First-principles data

* amorphous In-Zn oxide (In:Zn = 1:1), Zn atom (bonded to 4 O; 3.85 Å from the defect) at interstitial H (charge +1; as a hydroxyl; nearest metals In at 2.5 Å, In at 2.7 Å, In at 2.7 Å, Zn at 2.8 Å and Zn at 2.9 Å): LAK on r²SCAN geometries (remark: such values missed their lab check; a learned potential made the glass; includes a lasting rearrangement of the glass) quadrupole coupling C_Q of ⁶⁷Zn 11.8 MHz
* a-GaZnO (Ga:Zn = 1:2), Zn atom (bonded to 4 O; 3.39 Å from the defect) at an O vacancy (charge 0; the missing O was bonded to 2 Ga and 1 Zn; nearest metals Ga at 1.6 Å, Ga at 1.6 Å, Zn at 2.9 Å, Zn at 3.4 Å and Zn at 3.4 Å): r2SCAN meta-GGA (remark: such values missed their lab check; a learned potential made the glass; includes a lasting rearrangement of the glass) quadrupole coupling C_Q of ⁶⁷Zn 17.1 MHz, field-gradient asymmetry η 0.55
* a-InZnO (In:Zn = 1:2), Zn atom (bonded to 5 O; 2.75 Å from the defect) at interstitial H (charge +1; as a hydroxyl; nearest metals Zn at 2.4 Å, Zn at 2.6 Å, Zn at 2.6 Å, In at 2.7 Å and Zn at 2.8 Å): HSE06 on r²SCAN geometries (remark: such values missed their lab check; a learned potential made the glass) quadrupole coupling C_Q of ⁶⁷Zn 21.7 MHz
* InGaZnO4 in a low-density amorphous state at 4.75 g/cm³, Zn atom (bonded to 3 O; 3.50 Å from the defect) at an O vacancy (charge 0; the missing O was bonded to 1 In and 2 Ga; nearest metals Ga at 1.5 Å, In at 1.9 Å, Ga at 2.7 Å, Zn at 3.2 Å and Zn at 3.3 Å): LAK on r²SCAN geometries (remark: such values missed their lab check; a learned potential made the glass) quadrupole coupling C_Q of ⁶⁷Zn 53.9 MHz